Simulation summary

formula & space group & case & theory & remark & conduction band minimum below the vacuum level [eV] \\
\hline
La2Zr2O5Te2 & I4/mmm & (101) surface, 4.1 Å film & HISS & - & 2.96 \\
hexagonal TaLiO$_2$ & P6$_3$/mmc & (11$\bar{2}$0) face, thickness t = 4.3 Å & DFT (r2SCAN) & - & 3.09 \\
monoclinic MnHfO$_4$ & P2/c & (0 1 0) face, thickness t = 15.4 Å & HISS & not the ground state & 5.99 \\
orthorhombic LiRbO & Pnma & (1 0 0) face, thickness t = 9.7 Å & hybrid DFT (HSE06) & - & 1.06 \\
orthorhombic La$_3$PAs$_2$ & Immm & (0 1 0) face, thickness t = 12.1 Å & BEEF-vdW & - & 3.95 \\
monoclinic InLiSi$_2$O$_6$ & C2/c & (0 0 1) face, thickness t = 5.1 Å & mBEEF & - & 4.64 \\
Pb4SnSSe4 & C2/m & (100) surface, 12.3 Å film & rev-vdW-DF2 & - & 4.09 \\
Bi2Sb2S3Se3 & - & neutral S-on-Bi antisite (3-fold site) in a sheet, 30-atom cell & DFT (r2SCAN) & doubtful & 5.26 \\
Rb2NaRuF6 & Fm-3m & (110) surface, 12.0 Å film & r2SCAN+D3(BJ) & - & 4.00 \\
FrLuS2 & P63/mmc & (11-20) surface, 7.9 Å film & HSE12 & - & 1.36 \\
ScSH & P-6m2 & (11-20) surface, 8.7 Å film & WC & - & 3.50 \\
trigonal Cu$_2$CaS$_2$ & P$\bar{3}$m1 & (11$\bar{2}$0) face, thickness t = 15.4 Å & EV93 & - & 2.23 \\
trigonal Sr$_2$CN$_2$F$_2$ & P$\bar{3}$m1 & (11$\bar{2}$0) face, thickness t = 10.0 Å & DFT-PBEsol & - & 1.13 \\
rhombohedral EuRbS$_2$ & R$\bar{3}$m & (11$\bar{2}$0) face, thickness t = 6.2 Å & hybrid DFT (HSE06) & doubtful & 3.74 \\
tetragonal AgBa$_2$SbO$_6$ & I4/m & (1 0 0) face, thickness t = 8.4 Å & r2SCAN+D4 & - & 5.46 \\
cubic RuSr$_2$H$_6$ & Fm$\bar{3}$m & (1 1 1) face, thickness t = 13.0 Å & DFT-PBEsol & - & 1.22 \\
Bi2Se2Te & - & S substituting for Se (3-fold site) in a sheet, 12.5% S & sX-LDA & doubtful & 4.76 \\
GaAl2N3 & I-4m2 & (100) surface, 6.3 Å film & r2SCAN+D3(BJ) & - & 3.26 \\
KCl2 & C2/m & (010) surface, 6.5 Å film & TPSS & - & 2.97 \\
monoclinic ordered In$_{0.875}$Ga$_{0.125}$Se$_{0.625}$S$_{0.375}$ & Pm & isolated sheet, 2-layer-thick film & HSE06+D3(BJ) & doubtful & 4.18 \\
monoclinic GaLa$_2$N$_3$ & C2/c & (0 0 1) face, thickness t = 11.9 Å & r2SCAN+D3(BJ)-ATM+SOC & - & 2.06 \\
Ba4SbTe2Br & I4/mmm & (100) surface, 3.4 Å film & DFT (LDA) & - & 2.54 \\
tetragonal MnMg$_3$O$_4$ & I4/mmm & (1 0 0) face, thickness t = 10.6 Å & HSE12 & not the ground state; doubtful: this k-mesh is coarse for a metal & 1.34 \\
Cu2TeCl6 & R-3 & sheet, 2 layers & rev-vdW-DF2 & - & 4.65 \\